Q: What does hybrid DFT (HSE06) give for Hf on Al's site next to Ti on Al's site in wurtzite AlN [P63mc] (charge -1, spin 3/2, about C1 symmetry, nucleus: N with 2 Al at 1.80 to 1.82 Å, 1 Hf at 2.02 Å and 1 Ti at 2.07 Å, 2.07 Å from the atom with the most spin) (remark: the ground state is unsure)?
A: The PAW-sphere p spin population of the atom is 0.021 electrons.

Task: estimate the hybrid DFT (HSE06) result for the complex formed by Al substituting for Hf and Lu substituting for Hf in monoclinic hafnia [P2_1/c] (charge -1, spin 1/2, about C1 symmetry, nucleus: O with 3 Hf at 2.10 to 2.15 Å and 1 O at 2.18 Å, 2.18 Å from the atom with the most spin) (remark: this charge is never the stable one).
Answer: PAW-sphere p spin population of the atom 0.352 electrons

Q: What does hybrid DFT (HSE06) give for the complex formed by N substituting for O and N substituting for O in zircon-type ZrSiO4 (charge +1, spin 1/2, about C1 symmetry, nucleus: N with 1 N at 1.36 Å, 1 Si at 1.78 Å and 1 Zr at 2.16 Å, part of the defect and with the most spin) (remark: a lower, rearranged state exists)?
A: The PAW-sphere p spin population of the atom is 0.392 electrons.

Q: What does hybrid DFT (HSE06) give for the complex formed by Ge substituting for Al and a native O interstitial in corundum (aluminum oxide) (charge 0, spin 1/2, about C1 symmetry, nucleus: O with 1 Ge at 1.84 Å, 1 O at 1.85 Å and 2 Al at 1.90 to 2.02 Å, part of the defect, 1.85 Å from the atom with the most spin) (remark: this charge is never the stable one)?
A: The PAW-sphere p spin population of the atom is 0.383 electrons.